Calculated properties

| compound | symmetry | theory | remark | result |
|---|---|---|---|---|
| Mg4MnTe4Se | I-4 | r2SCAN+rVV10 and HSE06 | signs depend on the cell's orientation | e14 coefficient 0.12 C/m2; e15 coefficient 0.09 C/m2; e31 coefficient 0.09 C/m2; e36 coefficient 0.12 C/m2 |
| CrMgO₁₂P₃Ti | R3c | r2SCAN+U and HSE06 | signs depend on the cell's orientation | e15 coefficient -0.14 C/m2; e22 coefficient 0.06 C/m2; e31 coefficient -0.07 C/m2; e33 coefficient -0.10 C/m2 |
| CaLaO₆SbSr | Pc | r²SCAN | signs depend on the cell's orientation | e31 coefficient 0.14 C/m2; e32 coefficient -0.30 C/m2; e33 coefficient -0.16 C/m2; e35 coefficient 0.13 C/m2 |
| NiCoP₂O₇ (nickel cobalt pyrophosphate) | C2 | r2SCAN+U and HSE06 | signs depend on the cell's orientation | e14 coefficient 0.05 C/m2; e16 coefficient 0.44 C/m2; e21 coefficient -0.09 C/m2; e22 coefficient 0.01 C/m2; e23 coefficient -0.09 C/m2; e25 coefficient -0.05 C/m2 |
| BiF₇Ge | P2₁ | r²SCAN | signs depend on the cell's orientation | e34 coefficient -0.10 C/m2; e36 coefficient -0.17 C/m2 |
| AlS₅Sr₂Y | Cmc2₁ | r²SCAN | signs depend on the cell's orientation | e15 coefficient 0.11 C/m2; e24 coefficient 0.05 C/m2; e31 coefficient 0.01 C/m2; e32 coefficient 0.21 C/m2; e33 coefficient 0.01 C/m2 |
| MgO₈Zn₇ | Cm | r²SCAN | signs depend on the cell's orientation | e11 coefficient 1.32 C/m2; e12 coefficient -0.65 C/m2; e13 coefficient -0.64 C/m2; e15 coefficient 0.00 C/m2; e24 coefficient -0.01 C/m2; e26 coefficient -0.49 C/m2 |
| NiRuSb₂Ti₂ | I4̄2d | r²SCAN | signs depend on the cell's orientation | e14 coefficient 1.06 C/m2; e36 coefficient 1.14 C/m2 |
| plumboselite (O₅Pb₃Se) | Cmc2₁ | r2SCAN+rVV10 and r2SCAN | signs depend on the cell's orientation | e15 coefficient -0.42 C/m2; e24 coefficient -0.11 C/m2; e31 coefficient 0.51 C/m2; e32 coefficient 0.09 C/m2; e33 coefficient 0.32 C/m2 |
| AgMg₂O₆W | P1 | r2SCAN and HSE06 | signs depend on the cell's orientation | e31 coefficient 0.41 C/m2; e32 coefficient 0.15 C/m2; e33 coefficient 0.89 C/m2; e34 coefficient 1.15 C/m2; e35 coefficient -0.18 C/m2; e36 coefficient -0.12 C/m2 |
| Ag₂BaSe₃SnTe | P1 | r2SCAN+rVV10 and r2SCAN | signs depend on the cell's orientation | e11 coefficient 0.35 C/m2; e12 coefficient -0.04 C/m2; e13 coefficient 0.05 C/m2; e14 coefficient -0.05 C/m2; e15 coefficient -0.06 C/m2; e16 coefficient -0.06 C/m2 |
| C₇H₁₄O₂Cl₂ | P1 | r2SCAN+rVV10 and r2SCAN | signs depend on the cell's orientation | e11 coefficient 0.19 C/m2; e12 coefficient 0.04 C/m2; e13 coefficient 0.07 C/m2; e14 coefficient 0.06 C/m2; e15 coefficient 0.00 C/m2; e16 coefficient -0.06 C/m2 |
| Bi₄STe₅ | Cm | r2SCAN+rVV10 and r2SCAN | signs depend on the cell's orientation | e11 coefficient -0.31 C/m2; e12 coefficient -0.14 C/m2; e13 coefficient -0.10 C/m2; e15 coefficient 0.00 C/m2; e24 coefficient 0.27 C/m2; e26 coefficient -0.34 C/m2 |
| LiScP₂O₇ (lithium scandium pyrophosphate) | P2₁ | r²SCAN | signs depend on the cell's orientation | e14 coefficient 0.10 C/m2; e16 coefficient 0.09 C/m2; e21 coefficient 0.24 C/m2; e22 coefficient 0.10 C/m2; e23 coefficient 0.12 C/m2; e25 coefficient 0.01 C/m2 |
| Ta9NbO25 | I-4 | r²SCAN | signs depend on the cell's orientation | e14 coefficient -0.01 C/m2; e15 coefficient -0.09 C/m2; e31 coefficient -0.05 C/m2; e36 coefficient -0.09 C/m2 |
| stillwellite-type barium borophosphate | - | r²SCAN | signs depend on the cell's orientation | e11 coefficient 0.10 C/m2; e14 coefficient -0.16 C/m2 |
| K₂O₁₂P₄Zn | Cc | r²SCAN | signs depend on the cell's orientation | e31 coefficient 0.05 C/m2; e32 coefficient 0.00 C/m2; e33 coefficient -0.17 C/m2; e35 coefficient 0.15 C/m2 |
| C12H6N2O4Pb | Pmn21 | r2SCAN+rVV10 and r2SCAN | signs depend on the cell's orientation | e15 coefficient 0.00 C/m2; e24 coefficient -0.03 C/m2; e31 coefficient 0.31 C/m2; e32 coefficient -0.14 C/m2; e33 coefficient -0.13 C/m2 |
| α-cristobalite germania | - | r²SCAN | signs depend on the cell's orientation | e14 coefficient 0.02 C/m2 |
| InS₆ScY₂ | R3 | r²SCAN | signs depend on the cell's orientation | e11 coefficient -0.08 C/m2; e14 coefficient 0.05 C/m2; e15 coefficient 0.21 C/m2; e22 coefficient 0.07 C/m2; e31 coefficient 0.34 C/m2; e33 coefficient 0.55 C/m2 |
| half-Heusler CoSnV | - | r²SCAN | signs depend on the cell's orientation | e14 coefficient -2.79 C/m2 |
| Bi3MnO7 | Pm | r2SCAN+U and HSE06 | signs depend on the cell's orientation | e31 coefficient 0.60 C/m2; e32 coefficient 0.44 C/m2; e33 coefficient 1.07 C/m2; e35 coefficient -0.27 C/m2 |
| AsCuO₄Tl₂ | P2₁ | r²SCAN | signs depend on the cell's orientation | e34 coefficient -0.02 C/m2; e36 coefficient -0.11 C/m2 |
| AgZn2BO4 | I-42m | r²SCAN | signs depend on the cell's orientation | e14 coefficient -0.49 C/m2; e36 coefficient -0.37 C/m2 |